DFT (r2SCAN) gives the Na_i–C_O center in alpha-quartz SiO2 (defect charge of -1) a Bader charge on a single O atom at 4.3 Å from the defect centre of -1.64 e, a Bader charge on a single O atom at 4.4 Å from the defect centre of -1.64 e, a Bader charge on a single O atom at 4.5 Å from the defect centre of -1.64 e and a Bader charge on a single O atom at 5.3 Å from the defect centre of -1.64 e.

LAK predicts that LaB2C2 (P4/mbm) (r2SCAN structure) has a Fermi velocity averaged over the Fermi surface of 7.91 ×10⁵ m/s.

B2GP-PLYP-D3(BJ)//ωB97X-D3(BJ) gives the gas-phase dissociative ionization e⁻ + Nb(SiH3)Cl4 → Nb(SiH3)Cl3 + Cl⁺ + 2 e⁻ (remark: not checked against measurements) a 0 K thermochemical threshold energy of 16.33 eV.

RPBE + Boltzmann transport with electron-phonon scattering predicts that Rh has a ρph(295 K) of 4.95 μΩ-cm and an electron mean free path at 295 K, ρλ/ρph of 6.68 nm.

r2SCAN+rVV10 gives the reaction Ru(dmbd)(CO)3 → C9H9O3Ru* + H* (dissociative adsorption; dmbd = 2,3-dimethylbutadiene) on clean Ru(0001) (A = 1.01 nm² per surface cell) a Bader charge of the reacting Ru atom at the transition state of 0.07 e, a Bader charge of the reacting C atom at the transition state of -0.15 e and a Bader charge of the reacting H atom at the transition state of -0.06 e.

rev-vdW-DF2 gives the elementary step CNC* + * → CN* + C* on Co(0001) (remark: not checked against measurements) a surface reaction energy ΔE, each adsorbate in its own cell of -0.65 eV.

r2SCAN+rVV10 gives one Ga atom on free-standing monolayer 1T-PtSe2 with one Se vacancy in the upper face (remark: not checked against measurements; may not be converged; from below, a trap on the path costs more to leave; leaving the opening costs more) an energy barrier for penetration through the sheet from above, measured from the landing site of 1.85 eV and an energy barrier for penetration through the sheet from below, measured from the landing site of 0.39 eV.

DFT (PBEsol) predicts that Ge on Al's site in alpha-Al2O3 (R-3c) (charge -1) has an on-site spring constant k_min of germanium in the most compliant direction of 9.8 eV/Å², an on-site IFC of Ge (intermediate axis) of 15.0 eV/Å² and a Ge self-force constant along the stiffest principal axis of 15.0 eV/Å².

harmonic transition-state theory on RPBE//rev-vdW-DF2 predicts that SiBr3Cl_ads → SiBr3_ads + Cl_ads on silicon-terminated TaSi2(10-12) (remark: only an estimate, as no saddle converged) has a common logarithm of the rate constant of the back reaction in s⁻¹ per site, at 300 °C and unit coverages of -2.2 and a common logarithm of the reaction probability per molecule striking the surface from the gas at 300 °C of -15.9.

DFT (r2SCAN) gives the Σ9 (552)/(-1-12)[1-10] asymmetric tilt grain boundary in CsCl-type RuAl a shortest Al–Al interatomic distance of 2.49 angstrom, a nearest-neighbor Al-Ru distance (shortest) of 2.31 angstrom and a shortest Ru–Ru interatomic distance of 2.48 angstrom.

PBE0-D3(BJ)//ωB97X-D3(BJ) predicts that Cl⁺ fragment ion production via e⁻ + Ta(CF3)Cl4 → Ta(CF3)Cl3 + Cl⁺ + 2e⁻ in the gas phase (remark: not checked against measurements) has a 0 K thermochemical threshold energy of 16.70 eV.

HSE06 on r2SCAN+rVV10 geometries gives a 5-layer stack of WSe2 in AbA CaC AbA BaB AcA stacking (sites labeled bottom to top, uppercase for anions and lowercase for cations) (remark: not checked against measurements) a calculated band-gap energy of 1.63 eV.

DFT (r2SCAN) gives hydrogen interstitial defect in amorphous In-Ga-Zn oxide of metal composition In:Ga:Zn = 3:2:1 (hydroxyl on Ga and Zn (O–metal distances 1.88 and 2.07 Å in that order), charge +1, closest O to H outside the hydroxyl at 2.27 Å) (remark: a learned potential made the glass; this method's wavenumbers just missed their lab check) a harmonic O-H stretching frequency of 3699 1/cm, an O–H bond distance of 0.969 angstrom and a net Bader charge of H of 0.59 e.

DFT (PBEsol) predicts that Mg_4/TiN(111)-Ti (clean surface, Ti-terminated) (most stable cluster geometry obtained, surface reaction not included) (remark: the same calculation in r2SCAN+rVV10 missed its lab check; the program warned about an electronic state; the slab's magnetism may be an artefact) has a per-atom dissociation energy of the supported cluster into isolated adatoms of 0.09 eV and an E_detach (one atom to an isolated adatom) of 0.17 eV.

binary-encounter-Bethe (BEB) theory on Hartree-Fock orbitals with an ωB97M-V threshold predicts that gaseous BH3(NH3) (name: amminetrihydridoboron) (remark: not checked against measurements) has a total ionization cross section at an incident electron energy of 12 eV of 0.391 Å², a total ionization cross section at an incident electron energy of 15 eV of 1.31 Å², a total ionization cross section at an incident electron energy of 20 eV of 2.68 Å², a total ionization cross section at an incident electron energy of 30 eV of 4.79 Å², a total ionization cross section at an incident electron energy of 50 eV of 6.31 Å² and a total ionization cross section at an incident electron energy of 70 eV of 6.55 Å².

PBEsol on HSE06 geometries gives the C_i–C_i center in Si (charge -1, spin 1/2, about Cs symmetry, nucleus: Si with 4 Si at 2.32 to 2.36 Å, 5.12 Å from the atom with the most spin, mean of 2 alike) a spin-up minus spin-down electron count in the atom's Voronoi cell of 0.014 electrons.

harmonic transition-state theory on optB88-vdW//rev-vdW-DF2 gives the reaction C2* → 2 C* on Al-terminated θ-CuAl2(001) (remark: the same calculation in rev-vdW-DF2 missed its lab check on barriers; the saddle has no imaginary mode on a rigid slab) a log10 of the forward rate constant in s⁻¹ at 200 °C of -7.1, a log10 of the forward rate constant in s⁻¹ at 300 °C of -3.6, a log10 of the forward rate constant in s⁻¹ at 400 °C of -1.0 and a common logarithm of the rate constant of the back reaction in s⁻¹ per site, at 300 °C and unit coverages of -2.4.

HISS gives a near-interface Ga dangling bond with three N back-bonds at Si3N4 on both polar faces of Al0.25Ga0.75N (0.6 Å into the Al0.25Ga0.75N from interface 1, the metal face, (0001), of Al0.25Ga0.75N against Si3N4, total charge 0, reaction: Ga-H + HF → Ga-F + H2) (remark: one path at one site in one model; the bonds that change differ from those named; a doubtful saddle; no saddle lies above both ends; not checked against measurements) a reverse barrier of 2.51 eV.

DFT (r2SCAN) gives a Pt_i center in β-Si3N4 a distance between Pt and its nearest neighbor N in the +1 charge state of 2.37 angstrom, a distance between Pt and its nearest neighbor N in the 0 charge state of 2.36 angstrom and a distance between Pt and its nearest neighbor Si in the -2 charge state of 2.47 angstrom.

r2SCAN+rVV10 on rescaled rev-vdW-DF2 geometries predicts that substitutional Ge at the Co site 0.9 Å below the Co/Si-terminated CoSi(100) surface (optimized geometry has Ge off its nominal site) (remark: the same calculation in rev-vdW-DF2 missed its lab check on pure metals; the slab may have a lower magnetic state) has a solute segregation energy (zero at the corresponding site 4.3 Å deep, negative where this site is more stable) of -3.06 eV.

DFT (r2SCAN) gives an O vacancy near the interface of HfO2/SiO2 on the (001) surface of Si (0.8 Å into the amorphous SiO2 from interface 3, the second interface of SiO2 with HfO2, total charge +1, reaction: H in the O vacancy → the vacancy + H on a nearby anion) (remark: one path at one site in one model; not checked against measurements) a forward activation energy of 1.97 eV.

B3LYP-D4/C-PCM predicts that the oxidation of the Si–Ge bond in the SiGe cluster model Si(GeH3)2F-GeH3 by H2O2 in aqueous solution (microsolvated by 3 additional H2O, c(etchant) = 1 mol/L, oxidation in multiple steps) (remark: this method missed its lab check; ωB97M-V's barriers for Ge and SiGe are far above those from measured etch rates) has a rise in G at 25 °C evaluated between the same two points as the ωB97M-V barrier of 83.7 kJ mol⁻¹.

DFT (PBEsol) predicts that the asymmetric 43.2° grain boundary (5 -8 4)/(-10 -2 1) (Σ35) in fluorite AuAl2 (remark: not checked against measurements) has a grain boundary energy per unit area of 0.93 J m⁻².

hybrid DFT (HSE06) predicts that a Mg_Al center in ordered Ga0.125Al0.875N (#8) (ordered alloy, Wyckoff position 2a, coordinated by 4 N at an average distance of 1.90 Å) has a distance between Mg and its nearest neighbor N in the 0 charge state of 1.99 angstrom, an off-center distance of the Mg dopant, charge state 0 of 0.11 angstrom, a distance between Mg and its nearest neighbor N in the -1 charge state of 2.02 angstrom and an off-center distance of the Mg dopant, charge state -1 of 0.01 angstrom.

DFT (r2SCAN) predicts that zinc blende AlN co-doped with 25% Mg and 25% Zr on the cation sites (no applied stress, one SQS realization with cell contents Al24Mg12Zr12N48) (remark: not checked against measurements) has an energy referenced to the wurtzite polymorph of 99.6 meV per formula unit.

r2SCAN+rVV10 gives methoxo(methyl)bis(methylcyclopentadienyl)hafnium adsorbed on a full inhibitor layer of aniline (bound by aniline + OH* → C6H6N* + H2O; 4.2 per nm²), less one molecule per cell, on amorphous HfO2 with 6.7 OH per 100 Å² of surface (A = 1.19 nm² per cell) (remark: one patch of a glass that a learned potential made) a shortest distance from the molecule's C to an inhibitor's H of 2.48 angstrom, a h(Hf) of the precursor above the uppermost heavy atom of the unperturbed layer of 0.6 angstrom and an adsorbate net charge from Bader analysis of -0.02 e.

transition-state theory on HSE06-D3(BJ)//r2SCAN+rVV10 gives the reaction MoCl5 → MoCl4* + Cl* at a full inhibitor layer of aniline (bound by aniline + OH* → C6H6N* + H2O; 3.6 per nm²), less one molecule per cell, on (0001) surface of wurtzite CoO bearing 5.7 bridging OH groups per square nanometre, representing cobalt native oxide (at a gas pressure of 10 Pa, in a 1.40 nm² simulation cell) (remark: not checked against measurements; a higher saddle may lie on the way; a product has no bond to the surface, and might desorb; from a constrained structure, not a true saddle; its electronic state is in doubt; with estimated vibrations) a common logarithm of the net per-site reaction rate in s⁻¹ at 250 °C, competition from other reactions ignored of 4.1, a common logarithm of the net per-site reaction rate in s⁻¹ at 400 °C, competition from other reactions ignored of 4.1 and a common logarithm of the net per-site reaction rate in s⁻¹ at 550 °C, competition from other reactions ignored of 4.0.

r2SCAN+rVV10 with HSE06 band edges gives a B_As center in ordered In0.75Al0.25As (#215) (alloy with an ordered atomic arrangement) (remark: not converged with the cell's size; spin-orbit coupling matters here, and is left out) a charge-state transition level (0/−) referenced to the VBM of 0.00 eV and a charge-state transition level (0/−) under the CBM of 1.04 eV.

vdW-DF2 predicts that BMe3 adsorbed on bare Cu(111) (intact molecule, surface coverage 1.14 nm^-2) (remark: the same calculation in r2SCAN+rVV10 missed its lab check) has an energy of adsorption, negative when adsorption is favorable of -0.33 eV.

DFT (r2SCAN) predicts that a Zn atom (neighbours O at 1.84, 1.85 and 1.93 Å; nearest metal Zn at 2.78 Å; 4.46 Å from the defect) at an O vacancy (charge +1; the missing O was bonded to 5 Zn; nearest metals Zn at 2.2 Å, Zn at 2.2 Å, Zn at 2.3 Å, Zn at 2.4 Å and Zn at 2.7 Å) in amorphous Ga-Zn-O with Ga:Zn = 1:5 (remark: a learned potential made the glass; it may ionize in a larger cell; this form is never the stable one in HSE06) has an atomic s spin population ρs in the PAW sphere of 0.003 electrons, a p-electron spin moment of the atom within its PAW sphere of 0.003 electrons and a nd↑ − nd↓ in the atom's PAW sphere of 0.003 electrons.

LC-ωPBE-D3(BJ)/SMD//B3LYP-D4 gives the aqueous reaction HF + SiF(OH)2(CH2SiH3) → SiH3(CH3) + SiF2(OH)2 (undissociated molecules at 1 mol/L in pure water, no explicit solvent) (remark: checked against only a few measurements; the continuum hydrates HF too weakly) a Gibbs free energy of reaction at 25 °C of -111.5 kJ mol⁻¹.

CCSD(T)//PBE0-D3(BJ) predicts that the gas-phase reaction BCl3(AsH3) → BCl3 + AsH3 has a ΔH_diss(298 K) of the bond of -6.5 kJ mol⁻¹.